Si3Ge (P-4m2) with Be on 2.08% of the Si sites (7.5×10²⁰ cm⁻³), ordered alloy, periodic array of neutral dopants, site beside 2 Si and 2 Ge, at the undoped r2SCAN lattice, site symmetry mm2, no spin-orbit coupling by LAK on r2SCAN geometries (remark: not checked against measurements; another form is close in energy, and other methods may prefer it) → energy of the electron valley a fraction 0.33 from Γ toward Z, referenced to the CBM, undoped host 0.156 eV, change on doping of the conduction-band valley energy at 0.33 from Γ to Z relative to EC 0.004 eV
Tl-doped Si3Ge (P-4m2, 1.5×10²¹ cm⁻³, 12.5% of Ge sites substituted), ordered alloy, periodic array of neutral dopants, at the undoped r2SCAN lattice, no spin-orbit coupling by HSE06 on r2SCAN geometries (remark: not checked against measurements) → energy of the electron valley a fraction 0.33 from Γ toward Z, referenced to the CBM, undoped host 0.180 eV, change on doping of the conduction-band valley energy at 0.33 from Γ to Z relative to EC 0.045 eV
P-4m2 Si3Ge with 7.5×10²⁰ V atoms/cm³ occupying 6.25% of the Ge positions, ordered alloy, periodic array of neutral dopants, at the undoped r2SCAN lattice, no spin-orbit coupling by HSE06 on r2SCAN geometries (remark: not checked against measurements) → energy of the electron valley a fraction 0.33 from Γ toward Z, referenced to the CBM, undoped host 0.179 eV